First-principles data

Compound, Space group, Method, Result
MgRh6In5 intermetallic, "Cmmm, orthorhombic", DFT-r2SCAN, ⟨V_Bader⟩(Mg) 5.3 Å³; ⟨V_Bader⟩(Rh) 19.0 Å³; ⟨V_Bader⟩(In) 15.0 Å³
lanthanum copper tin sulfide (LaCuSnS3), "Pnma, orthorhombic", DFT-r2SCAN, ⟨V_Bader⟩(La) 20.7 Å³; ⟨V_Bader⟩(Cu) 13.2 Å³; ⟨V_Bader⟩(Sn) 22.6 Å³; ⟨V_Bader⟩(S) 25.5 Å³